When trigonal SnMg₂S₃ [P-3m1] is calculated with HSE06, the computed min. direct gap is 2.040 eV. Experimentally, SiO2 (amorphous, fused quartz glass) has a density of 2.2 g/cm³ (293 K). We ran r²SCAN on SiO2 [C2] and found that its crystallographic density Dx is 2.199 g cm⁻³, its ⟨dNN⟩ is 1.611 angstrom, its length of lattice vector a is 5.070 angstrom, its b-axis lattice constant is 8.629 angstrom, its lattice constant c is 8.302 angstrom and its conventional unit cell angle β is 92.07 degrees. When tetragonal SrBa₃Cl₄Br₄ [I4mm] is calculated with PBEsol, the mean high-frequency relative permittivity is 3.243, the directionally averaged long-wavelength refractive index is 1.801 and the birefringence n∥ − n⊥ relative to the optic axis is -0.009. When Mg2ZnCdPt2O8 [Imm2] is calculated with r2SCAN+D3(BJ)-ATM, the direction-averaged hole mass mh (harmonic mean) is 1.831 m0.